DFT results

crystal  space group  method  result
triclinic Al3In3Se2S4  P1  PBEsol  mass density 4.673 g/cm³; average distance from each atom to its closest neighbor 2.541 angstrom; a 6.155 angstrom; lattice constant b 6.164 angstrom; lattice constant c 7.957 angstrom; avg. NN distance at the Al site (6 neighbors) 2.467 angstrom
orthorhombic Nb3WPt8  Immm  r2SCAN  mass density 17.45 g/cm³; average distance from each atom to its closest neighbor 2.738 angstrom; a 4.793 angstrom; lattice constant b 8.370 angstrom; lattice constant c 9.597 angstrom; avg. NN distance at the W site (10 neighbors) 2.755 angstrom